Calculated properties

We ran r2SCAN+rVV10 on TlAuPaTe4 in P21/m and found that its states at Fermi level with spin-orbit coupling is 0.39 per eV per atom.